reaction Ni(CH2CHCH2)(Cp)* → Ni(CH2CHCH2)* + (Cp)* on Ni/Si-terminated NiSi(111) precovered with 7.8 Ni per nm², 1.16 nm² cell by optB88-vdW//rev-vdW-DF2 (remark: the same calculation in rev-vdW-DF2 missed its lab check on clean surfaces' barriers; the clean surface was searched harder than the layer; only an estimate, as no saddle converged; it binds differently on the clean surface; the clean surface's value is doubtful) -> difference in gas-referenced transition-state energy between the covered and clean surfaces (covered − clean) -1.83 eV
reaction Ru(cymene)(chd)* → Ru(chd)* + cymene* on Ru(10-15) precovered with 5.9 NH per nm², 1.69 nm² cell, chd: 1,3-cyclohexadiene, cymene: p-cymene by r²SCAN+rVV10//rev-vdW-DF2 (remark: the same calculation in rev-vdW-DF2 missed its lab check on clean surfaces' barriers; the barrier may be far too high, as the path may not begin at the reactant's lowest pose; the layer rearranges into a higher form than its reference, and a lower one may exist; the search may have missed a lower arrangement of the layer; the clean surface was searched harder than the layer) -> difference in gas-referenced transition-state energy between the covered and clean surfaces (covered − clean) 4.05 eV
F loss from RuF₅* to give RuF₄* and F* on the Al-terminated (100) facet of RuAl already carrying 14.9 H adatoms per nm², 1.07 nm² surface supercell by rev-vdW-DF2 (remark: this method missed its lab check on clean surfaces' barriers; the layer rearranges into a higher form than its reference, and a lower one may exist; the clean surface's value is doubtful) -> difference in gas-referenced transition-state energy between the covered and clean surfaces (covered − clean) -0.28 eV
SiH$_3$N(CH$_3$)$_2$* dissociating into N(CH$_3$)$_2$* and SiH$_3$* on Si-terminated RhSi (MnP type) (011) (indexed with b < a < c) precovered with 12.6 Si per square nanometre, 1.58 nm² cell by RPBE//rev-vdW-DF2 (remark: the surface itself rearranges; the search may have missed a lower arrangement of the layer; DFT didn't follow the whole path; it binds differently on the clean surface) -> difference in gas-referenced transition-state energy between the covered and clean surfaces (covered − clean) 0.67 eV
the reaction N2H4* → NH2NH* + H* on Mo(321) precovered with 3.0 (CH3)3CN per nm², 1.67 nm² cell by rev-vdW-DF2 (remark: this method missed its lab check on clean surfaces' barriers; the layer has a lower arrangement that the search missed; the search may have missed a lower arrangement of the layer; the clean surface's cell may differ in width) -> difference in gas-referenced transition-state energy between the covered and clean surfaces (covered − clean) 0.23 eV
the reaction Rh(MeCp)(chd)* → Rh(MeCp)* + chd* on Rh(111) precovered with 10.2 H per nm², 1.57 nm² cell, chd: 1,3-cyclohexadiene by optB88-vdW//rev-vdW-DF2 (remark: the same calculation in rev-vdW-DF2 missed its lab check on clean surfaces' barriers; the saddle is mainly another motion than the bond's breaking; the clean surface's value is doubtful) -> difference in gas-referenced transition-state energy between the covered and clean surfaces (covered − clean) 0.48 eV
SiHCl$_3$* → SiHCl$_2$* + Cl* step on IrSi(011) with Si termination, axes b < a < c, and 5.1 F per nm² preadsorbed, 1.57 nm² cell by RPBE//rev-vdW-DF2 (remark: the saddle has no imaginary mode on a rigid slab; the clean surface's value is doubtful; the saddle is mainly another motion than the bond's breaking; it binds differently on the clean surface) -> difference in gas-referenced transition-state energy between the covered and clean surfaces (covered − clean) 1.63 eV
reaction Co(acac)3* → Co(CH3C(O)CHC(CH2)O)(acac)2* + H* on Co/Si-terminated CoSi(100) precovered with 10.2 H per nm², 1.56 nm² cell, acac: acetylacetonate by RPBE//rev-vdW-DF2 (remark: it binds differently on the clean surface) -> difference in gas-referenced transition-state energy between the covered and clean surfaces (covered − clean) 2.08 eV
reaction AlH(CH$_3$)$_2$* → AlH(CH$_3$)* + CH$_3$* on Al-terminated Al$_3$Ti(110) precovered with 3.6 CH$_3$CH(CH$_3$)O per nm², 1.4 nm² cell by optB88-vdW//rev-vdW-DF2 (remark: the same calculation in rev-vdW-DF2 missed its lab check on clean surfaces' barriers; the layer rearranges into a higher form than its reference, and a lower one may exist; only an estimate, as no saddle converged; the clean surface's value is doubtful) -> difference in gas-referenced transition-state energy between the covered and clean surfaces (covered − clean) 0.51 eV
elementary step CH$_3$OH* → CH$_2$OH* + H* on Ir(211) precovered with 1.6 cyclopentadienyl groups per nm², 1.82 nm² cell by r²SCAN+rVV10//rev-vdW-DF2 (remark: the same calculation in rev-vdW-DF2 missed its lab check on clean surfaces' barriers; the clean surface's cell may differ in width) -> difference in gas-referenced transition-state energy between the covered and clean surfaces (covered − clean) 0.21 eV
surface reaction SiH$_2$Cl$_2$* → SiH$_2$Cl* + Cl* over Si-terminated CoSi$_2$(111) with a preadsorbed ethylcyclopentadienyl density of 3.4 per nm², 1.49 nm² cell by rev-vdW-DF2 (remark: this method missed its lab check on clean surfaces' barriers; the layer has a lower arrangement that the search missed; the clean surface was searched harder than the layer; only an estimate, as no saddle converged; the clean surface's cell may differ in width) -> difference in gas-referenced transition-state energy between the covered and clean surfaces (covered − clean) 1.31 eV
reaction Cu(hfac)(cod)* → Cu(CF3C(O)CC(CF3)O)(cod)* + H* on Al-terminated θ-CuAl2(001) precovered with 21.9 Cu per nm², 1.83 nm² cell, cod: 1,5-cyclooctadiene, hfac: hexafluoroacetylacetonate by r²SCAN+rVV10//rev-vdW-DF2 (remark: the same calculation in rev-vdW-DF2 missed its lab check on clean surfaces' barriers; the barrier may be far too high, as the path may not begin at the reactant's lowest pose; counts from the reactant's rearranged layer; the top may be too high, as its layer is in a higher form than the reactant's; the layer is metastable; the clean surface was searched harder than the layer; it binds differently on the clean surface) -> difference in gas-referenced transition-state energy between the covered and clean surfaces (covered − clean) -0.27 eV
reaction SiCl* → Cl* + Si* on Si-terminated tetragonal WSi2(112) precovered with 12.1 O per nm², 1.24 nm² cell by RPBE//rev-vdW-DF2 (remark: the barrier may be far too high, as the path may not begin at the reactant's lowest pose; the saddle has no imaginary mode on a rigid slab; the surface itself rearranges; the layer rearranges into a higher form than its reference, and a lower one may exist; may include a further rebuilding of the surface) -> difference in gas-referenced transition-state energy between the covered and clean surfaces (covered − clean) 0.95 eV
reaction Al(C$_2$H$_5$)$_3$* → Al(C$_2$H$_5$)$_2$* + C$_2$H$_5$* on Al-terminated Al$_3$Ta(110) precovered with 2.9 N(CH$_3$)$_2$ per nm², 1.4 nm² cell by rev-vdW-DF2 (remark: this method missed its lab check on clean surfaces' barriers; the layer rearranges into a higher form than its reference, and a lower one may exist; it binds differently on the clean surface; the clean surface's value is doubtful) -> difference in gas-referenced transition-state energy between the covered and clean surfaces (covered − clean) 0.87 eV
elementary step Al(CH$_3$)$_2$Cl* → Al(CH$_3$)Cl* + CH$_3$* on Al$_3$Sc(111) (Al/Sc termination) precovered with 3.0 Cp per nm², 2.03 nm² cell by rev-vdW-DF2 (remark: this method missed its lab check on clean surfaces' barriers; the surface itself rearranges; may include a further rebuilding of the surface; the clean surface's cell may differ in width) -> difference in gas-referenced transition-state energy between the covered and clean surfaces (covered − clean) 0.95 eV
reaction Si2Cl6* → 2 SiCl3* on Si-terminated PtSi(011) (axes b < a < c) precovered with 15.8 Si per nm², 1.58 nm² cell by rev-vdW-DF2 (remark: this method missed its lab check on clean surfaces' barriers; the search may have missed a lower arrangement of the layer; DFT didn't follow the whole path; the clean surface's value is doubtful; it binds differently on the clean surface) -> difference in gas-referenced transition-state energy between the covered and clean surfaces (covered − clean) 0.11 eV